Simulation summary

interstitial Ir in amorphous La$_2$O$_3$, charge 0, mean over cells' lowest sites; HSE06 on r2SCAN geometries (remark: not checked against measurements; a learned potential made the glass; charge or spin leaves the guest in some cells; the glass settled further in some cells); dissolution energy with respect to a free Ir atom: -4.40 eV
interstitial Mg in amorphous CaMgSi$_2$O$_6$, charge +2, Fermi level at mid-gap, mean over cells' lowest sites; PBEsol on r2SCAN geometries (remark: not checked against measurements; a learned potential made the glass); solution energy with respect to elemental bulk Mg: -2.43 eV; dissolution energy with respect to a free Mg atom: -4.14 eV
NbB2 (P6/mmm), F trapped at a vacancy of B, F next to 1 B, including the vacancy's formation, F taken from HF with release of H2, removed B referred to the pure element; r2SCAN+rVV10 on rescaled r2SCAN geometries (remark: not checked against measurements; the real crystal is probably full of vacancies, unlike this ideal one); solution energy E$_{sol}$ excluding zero-point energy: 4.03 eV; solution energy including r2SCAN zero-point energy: 3.99 eV
Nb2N (P-31m), Sc on Nb's site; optB86b-vdW on r2SCAN geometries (remark: not checked against measurements); heat of solution of scandium (references: bulk Sc and bulk Nb): -0.70 eV
interstitial Li in amorphous W$_{39}$Si$_{23}$N$_{38}$, relaxed from the largest voids, mean over sites; RPBE on r2SCAN geometries (remark: not checked against measurements; a learned potential made the glass; the glass settled further at some sites); solution energy with respect to elemental bulk Li: -1.12 eV
a-Ta$_3$N$_5$, one H2 molecule, at one cell's lowest site, centred 2.31 Å from the nearest atom of the undisturbed glass, closest contact H to N 2.12 Å; rev-vdW-DF2 on r2SCAN+rVV10 geometries (remark: not checked against measurements; a learned potential made the glass; for the intact gas, which may also react with the glass); E$_{sol}$ (vs. free gas, < 0 if bound): 0.35 eV
cubic zirconium nitride (ZrN) (Fm-3m, #225), S$_\text{i}$, most stable site, S takes a site of N and pushes that atom out, S next to 6 Zr, host N displaced off the lattice sites, S taken from S2 gas; PBEsol on rescaled r2SCAN geometries (remark: not checked against measurements; the lowest interstitial has a host atom off its site, which may take a high barrier to reach; in the undisturbed crystal it would dissolve less, bind to vacancies much more strongly and perhaps move faster; the small cell strains the interstitial, raising its energy); solution energy E$_{sol}$ excluding zero-point energy: 4.60 eV; solution energy including r2SCAN zero-point energy: 4.66 eV
interstitial Ag solute atom in hydrogenated amorphous silicon carbonitride SiCN:H (39% H), charge +2, Fermi level at mid-gap, mean over cells' lowest sites; PBEsol on r2SCAN geometries (remark: not checked against measurements; the glass is a bond-switching model; charge or spin leaves the guest in some cells); solution energy with respect to elemental bulk Ag: 4.64 eV; dissolution energy with respect to a free Ag atom: 1.55 eV